DFT results

We ran DFT-HSE06 on the Sr-Ti pair ($\mathrm{Sr_{Zr}}$–$\mathrm{Ti_{Zr}}$) in monoclinic zirconia (P2$_1$/c) (ground-state configuration in each charge state) (remark: the pair may not be bound; the supercell may bias an open shell's anisotropy; not checked against measurements) and found that its sensitivity of the defect formation energy to biaxial tensile strain in the (001) plane, charge state -3, electron chemical potential at the VBM is -305 meV/% and its ∂E$_{form}$/∂ε for [100] uniaxial loading with free lateral relaxation, tensile strain positive, charge -3, Fermi energy at the VBM is -180 meV/%.
We ran ωB97X-D3(BJ) on the gas-phase protolysis SiH2(CH3)2 + H2 → SiH3CH3 + CH4 and found that its ΔS‡(298 K, 1 bar) relative to separated reactants on the singlet surface is -109.2 J/(mol K) and its ZPVE term in the enthalpy barrier for the singlet channel with respect to infinitely separated reactants is 11.3 kJ/mol.